Computed values

## film of Ti₀.₆Sn₀.₄O₂ on GaN
DFT-r2SCAN results
remark: a learned potential made the glass
insulator density: 4.292 g/cm³
insulator's optical permittivity: 4.113

## amorphous Si0.8In0.2O1.9 on GaN
DFT-r2SCAN results
remark: a learned potential made the glass
insulator density: 2.867 g/cm³
insulator's optical permittivity: 2.352

## amorphous Sn0.6Al0.4O1.8 on 4H-SiC
DFT-r2SCAN results
remark: a learned potential made the glass
insulator density: 5.011 g/cm³
insulator's optical permittivity: 3.485

## amorphous PTaO5 on 4H-SiC
DFT-r2SCAN results
remark: a learned potential made the glass
insulator density: 4.313 g/cm³
insulator's optical permittivity: 2.860

## film of BeO on MoTe₂ monolayer
DFT-r2SCAN results
remark: a learned potential made the glass; this method failed its lab check
insulator density: 2.383 g/cm³
insulator's optical permittivity: 2.650

## film of LaO₀.₉₁N₀.₃₉ on 4H-SiC
DFT-r2SCAN results
remark: a learned potential made the glass
insulator density: 5.761 g/cm³
insulator's optical permittivity: 4.998

## film of Hf₀.₆Sc₀.₄O₁.₈ on InP
DFT-r2SCAN results
remark: a learned potential made the glass; this method failed its lab check
insulator density: 7.008 g/cm³
insulator's optical permittivity: 4.088

## film of Zr₀.₇Hf₀.₃O₁.₂₂N₀.₅₂ on 4H-SiC
DFT-r2SCAN results
remark: a learned potential made the glass
insulator density: 6.659 g/cm³
insulator's optical permittivity: 5.529